Formula  Symmetry  Case  lab value  Method  Remark  Result
TaNbC2  P-6m2  Ru substituting for Ta (site 1 of 2), 1 in 9  -  GGA-PBE  -  unit-cell edge length a 3.709 Å; c lattice constant 13.23 Å; average bond length at the dopant site (5 nearest neighbors) 2.178 Å; ΔV$_{atom}$/V$_{atom}$ -0.637 %
PbSi$_4$C$_5$  I$\bar{4}$  nitrogen at the carbon position (4-fold site), 5% N  -  r²SCAN  -  unit-cell edge length a 7.126 Å; c lattice constant 4.534 Å; average bond length at the dopant site (4 nearest neighbors) 1.955 Å; ΔV$_{atom}$/V$_{atom}$ -0.390 %
MgSiN$_2$  P3m1  indium at the magnesium position, 1 in 9  -  GGA-PBEsol  -  unit-cell edge length a 3.114 Å; c lattice constant 5.294 Å; average bond length at the dopant site (4 nearest neighbors) 2.093 Å; ΔV$_{atom}$/V$_{atom}$ 2.260 %
Na$_3$PN$_2$O$_6$  Imm2  -  -  r²SCAN  -  unit-cell edge length a 5.559 Å; unit-cell parameter b 10.35 Å; c lattice constant 5.760 Å; ρ 2.244 g/cm^3; average nearest-neighbour interatomic distance 1.605 Å; shortest interatomic distance 1.267 Å
2H-MoTe2  P63/mmc  Cl substituting for Te, 1 in 16  -  rev-vdW-DF2  -  unit-cell edge length a 3.508 Å; c lattice constant 14.07 Å; average bond length at the dopant site (3 nearest neighbors) 2.485 Å; ΔV$_{atom}$/V$_{atom}$ -1.253 %
YScSi$_2$O$_7$  C2  -  -  GGA-PBEsol  -  unit-cell edge length a 6.690 Å; unit-cell parameter b 8.672 Å; c lattice constant 4.696 Å; ∠(a, c) of the conventional cell 101.6 deg
TaWMo$_2$Se$_8$  P$\bar{6}$m2  antimony at the molybdenum position, 16.7% Sb  -  PBE+D3(BJ)  -  unit-cell edge length a 3.362 Å; c lattice constant 25.27 Å; average bond length at the dopant site (6 nearest neighbors) 2.737 Å; ΔV$_{atom}$/V$_{atom}$ 2.410 %
VSnSe$_4$  P2/m  bromine at the selenium position (next to 2 Sn and 1 V), 6.25% Br  -  rev-vdW-DF2  doubtful: the cells may differ in a second way, such as a distortion that only some of them made, so their differences needn't come from the stated change  unit-cell edge length a 5.887 Å; unit-cell parameter b 3.632 Å; c lattice constant 6.706 Å; ΔV$_{atom}$/V$_{atom}$ 3.358 %
ordered W$_{0.5}$Mo$_{0.5}$S$_2$  P$\bar{6}$m2  selenium at the sulfur position (next to 3 W), 1 in 16  -  PBE+D3(BJ)  -  unit-cell edge length a 3.158 Å; c lattice constant 12.15 Å; average bond length at the dopant site (3 nearest neighbors) 2.528 Å; ΔV$_{atom}$/V$_{atom}$ 0.922 %
CoNi3Si8  Pm-3m  Ru substituting for Ni, 1 in 12  -  GGA-PBEsol  -  unit-cell edge length a 5.372 Å; average bond length at the dopant site (8 nearest neighbors) 2.393 Å; ΔV$_{atom}$/V$_{atom}$ 0.894 %
NiAl  -  slab cut parallel to the (110) plane, about 8 Å thick  -  GGA-PBEsol  -  unit-cell edge length a 2.862 Å; unit-cell parameter b 4.047 Å; average nearest-neighbour interatomic distance 2.432 Å; separation of the outermost nuclei along the surface normal 6.228 Å
wulfenite (PbMoO$_4$)  -  -  a = 5.432 Å (tetragonal), density = 6.8 g/cm³ (wulfenite, given as specific gravity)  GGA-PBEsol  -  unit-cell edge length a 5.429 Å; c lattice constant 11.96 Å; ρ 6.917 g/cm^3; average nearest-neighbour interatomic distance 1.915 Å; average distance d$_{avg}$ from Mo to the 4 nearest atoms 1.780 Å
LaIrSi$_3$  I4mm  strontium at the lanthanum position, 1 in 5  -  r²SCAN  -  unit-cell edge length a 4.281 Å; c lattice constant 9.909 Å; average bond length at the dopant site (17 nearest neighbors) 3.281 Å; ΔV$_{atom}$/V$_{atom}$ 0.103 %
L12 TiCo$_3$  Pm$\bar{3}$m  -  a = 3.614 Å (cubic)  GGA-PBEsol  -  unit-cell edge length a 3.554 Å; ρ 8.314 g/cm^3; average nearest-neighbour interatomic distance 2.513 Å; shortest interatomic distance 2.513 Å
LaCo$_3$NiZn  P$\bar{6}$m2  -  -  GGA-PBEsol  -  unit-cell edge length a 4.986 Å; c lattice constant 3.972 Å; ρ 8.540 g/cm^3; average nearest-neighbour interatomic distance 2.518 Å; average distance d$_{avg}$ from Ni to the 6 nearest atoms 2.441 Å; average distance d$_{avg}$ from Co to the 6 nearest atoms 2.454 Å
orthorhombic perovskite ScAlO$_3$  -  hafnium at the scandium position, 25% Hf  -  r²SCAN  -  unit-cell edge length a 5.292 Å; unit-cell parameter b 7.152 Å; c lattice constant 4.968 Å; average bond length at the dopant site (8 nearest neighbors) 2.235 Å; ΔV$_{atom}$/V$_{atom}$ 1.028 %